Calculated properties

At the rev-vdW-DF2 level, an ordered monolayer of the phosphonic acid C11H25O4P (R-PO(OH)2 → RPO3H* + ½ H2, R = 11-hydroxyundecyl) on (111) face of bare platinum (5 molecules per nm², 1 per cell) (remark: this kind of calculation missed its lab check; such tilts were far too large; includes a rearrangement of the surface) shows a tilt angle of the tails relative to the surface normal of 34 deg.